Sc3PdO (Cmcm); GGA-PBEsol; bulk modulus: 119 GPa
MnP-type NiSi (Pnma), (001) surface, 11.0 Å film; vdW-DF2; N(E) within ~0.2 eV of E<sub>F</sub>: 0.491 states/eV per atom
KMnCl<sub>3</sub> (P4/mbm, #127); PET-OMat-S (machine-learned potential) (remark: not the ground state); lowest zone-center optical phonon frequency (negative if imaginary): 31.83 1/cm
Pt<sub>2</sub>AgZn<sub>2</sub> (P4/mbm, #127), (100) face, 11.0 Å thick film; r2SCAN+SOC; N(E) within ~0.2 eV of E<sub>F</sub>: 0.255 states/eV per atom
MnAu<sub>3</sub> (P6<sub>3</sub>/mmc, #194), (0001) face, 7.0 Å thick film; GGA-PBEsol (remark: not the ground state); net magnetic moment μ: 1.18 μB/atom
Sr<sub>2</sub>MgIn<sub>3</sub>Al<sub>4</sub> (P-4m2, #115), Sn dopant on an Al site (site 1 of 3), 1 out of 16; rVV10 (remark: doubtful: it includes the strain energy of another functional's geometry); ΔE<sub>sub</sub>: 0.12 eV
Ca<sub>4</sub>Bi<sub>6</sub>O<sub>13</sub> (Amm2, #38), neutral Li in an interstitial position, 46-atom host supercell, chemical potentials taken from the elemental phases; BEEF-vdW (remark: doubtful: it includes the strain energy of another functional's geometry); energy of formation: -0.33 eV
K3H2F (I4/mmm), O substituting for F, 1 in 9; r2SCAN+D3(BJ); M<sub>tot</sub> per cell: 1 μB; maximum spin magnetic moment on a single atom: 0.917 μB
InAl<sub>3</sub>As<sub>3</sub>Sb (P3m1, #156), neutral As-on-Sb antisite, cell size N<sub>atoms</sub> = 32; GW (G₀W₀@r2SCAN); calculated largest eigenvalue gap in the neighborhood of the Fermi level: 1.424 eV; calculated gap between the highest occupied and lowest unoccupied levels: 1.424 eV
MgNi3 (P-4m2); SCAN+rVV10 (remark: doubtful: it includes the strain energy of another functional's geometry); ΔE<sub>f</sub>: -0.08 eV/atom
Sr<sub>5</sub>Ge<sub>2</sub>Sb (Fmmm, #69), neutral Sr vacancy (14-fold site), cell size N<sub>atoms</sub> = 32; HSE; N(E) within ~0.4 eV of E<sub>F</sub>: 0.249 states/eV per atom
TiTaSi<sub>4</sub> (F222, #22), neutral Ti-on-Si antisite (10-fold site), 36-atom host supercell, chemical potentials taken from the elemental phases; r²SCAN; energy of formation: 0.74 eV